Computed values

InAlPSb in R3m, Mg substituting for In (next to 4 Sb), 1 in 8 by PBEsol => substitution energy -0.57 eV
tetragonal CdHgZn2Te4 in P-4m2, Ga_{Hg}, substituted fraction x = 1/4 by HSE06 (remark: doubtful: it includes the strain energy of another functional's geometry) => substitution energy 0.69 eV